According to ωB97X-D3(BJ), gaseous GaCl2(iPr-amd) (name: dichloro(N,N'-diisopropylacetamidinato)gallium) has a Hirshfeld atomic charge of Ga of 0.46 e, a Hirshfeld charge q(Cl) per atom of -0.26 e and a Hirshfeld charge of the N,N'-diisopropylacetamidinate ligand of 0.06 e.